DFT results

We ran r2SCAN meta-GGA on hexagonal BaPd3Al2 in P6/mmm, #191 and found that its n(Ba 5p) per atom summed over filled states is 5.9, its EF-referenced center of mass of the occupied Ba 5p partial DOS is -13.84 eV, its n(Pd 4d) per atom summed over filled states is 9.4, its EF-referenced center of mass of the occupied Pd 4d partial DOS is -3.59 eV, its n(Al 3p) per atom summed over filled states is 2.2 and its EF-referenced center of mass of the occupied Al 3p partial DOS is -3.20 eV. We ran HSE06 hybrid DFT on tetragonal Ce2WN4 in I4/mmm, #139 and found that its maximum absolute site-projected moment within Ce spheres is 0.82 Bohr magnetons.